Simulation summary

A pair made of a B vacancy and O replacing N (VB–ON) in h-boron nitride (at the measured lattice, charge -2, atom: B with 1 O at 1.37 Å and 2 N at 1.45 Å, 1.4 Å from the defect) was studied in r²SCAN ΔSCF (remark: such values missed their lab check, which had only other elements), where its B 1s XPS chemical shift relative to the defect-free host equals -0.58 eV, its B 1s initial-state CLS vs. defect-free bulk equals -0.76 eV and its core-hole screening component of the boron 1s XPS chemical shift vs. the defect-free crystal equals 0.18 eV.